When YAuO2 (P63/mmc, #194) is calculated with r2SCAN, the volume is 16.5 Å³ per atom.

When substitutional copper on the silver site (site 1 of 2) in Pt5Ag3 (C2/m, #12) (1 in every 9 substituted) is calculated with optB86b-vdW, the density of states within about 0.4 eV of the Fermi level is 0.945 states/eV per atom.

We ran HSE06 on La2H5 (I41/amd, #141) and found that its density of states within about 0.4 eV of the Fermi level is 0.131 states/eV per atom.

When a (001)-oriented surface of RuRh2 (I4/mmm, #139) (film 5.7 angstroms in thickness) is calculated with r2SCAN, the work function is 4.70 eV.